DFT results

ordered ZrSe₁.₅S₁.₅, sheet, biaxially strained in plane by -1%
functional: DFT-PBE
remark: doubtful
electron affinity (EA): 4.80 eV

tin platinum selenide (SnPtSe₄), sheet
functional: DFT (LDA)
electron affinity (EA): 4.96 eV

GeSe, sheet
functional: DFT-PBEsol
remark: doubtful
electron affinity (EA): 3.48 eV

cadmium zinc chloride (Cd₂ZnCl₆), sheet, biaxially strained in plane by +1.2%
functional: r2SCAN+D3(BJ)
electron affinity (EA): 3.18 eV

Mo2SSe3, sheet
functional: DFT (r2SCAN)
remark: doubtful
electron affinity (EA): 3.75 eV

MoSSe, sheet, biaxially strained in plane by +1.5%
functional: DFT (LDA)
remark: doubtful
electron affinity (EA): 4.43 eV

ordered In₀.₅Ga₀.₅O, sheet
functional: PBE0@PBE
remark: doubtful
electron affinity (EA): 4.93 eV

W2MoS6, sheet
functional: hybrid DFT (HSE06)
electron affinity (EA): 3.76 eV

CdSnI4, sheet
functional: hybrid DFT (HSE06)
electron affinity (EA): 3.59 eV

yttrium chloride (YCl₃), sheet, biaxially strained in plane by -1.5%
functional: HSE06@PBE
electron affinity (EA): 2.72 eV

GaTeCl, sheet
functional: DFT-PBE
electron affinity (EA): 4.35 eV

Zn₂PBr, sheet, uniaxial strain of +1.5% parallel to the shortest primitive vector, no Poisson relaxation
functional: DFT-PBEsol
remark: doubtful
electron affinity (EA): 4.09 eV

In₄Ga₂Se₅S, sheet, biaxially strained in plane by +0.75%
functional: PBE+D3
remark: doubtful
electron affinity (EA): 4.09 eV

cobalt bromide (CoBr₂), sheet, biaxially strained in plane by -1.5%
functional: DFT-PBE
electron affinity (EA): 5.21 eV

H3OF, sheet
functional: DFT-PBE
electron affinity (EA): 1.77 eV

sodium bismuth chloride (NaBiCl₄), sheet
functional: DFT (r2SCAN)
electron affinity (EA): 4.55 eV

molybdenum oxide (MoO₃), sheet
functional: DFT-PBEsol
electron affinity (EA): 6.63 eV

GeSb2S4, sheet, -1.2% uniaxial strain in its plane, at right angles to a shortest lattice vector
functional: hybrid DFT (HSE06)
remark: doubtful
electron affinity (EA): 4.76 eV

AuHO₂, sheet
functional: DFT (LDA)
remark: doubtful
electron affinity (EA): 4.95 eV

MnPS3, sheet, +1.5% biaxial strain in its plane
functional: HSEsol
electron affinity (EA): 4.48 eV

Sb4S3Se3, sheet, -1% biaxial strain in its plane
functional: hybrid DFT (HSE06)
remark: doubtful
electron affinity (EA): 4.30 eV

ordered Sn₀.₅Ge₀.₅Bi₂Te₄, sheet, uniaxially strained in-plane by +2%, normal to a shortest lattice vector
functional: DFT (LDA)
remark: doubtful
electron affinity (EA): 5.22 eV

GeO₂, sheet
functional: DFT-PBEsol
electron affinity (EA): 5.54 eV

SnPtS2Se2, sheet
functional: WC
remark: doubtful
electron affinity (EA): 4.58 eV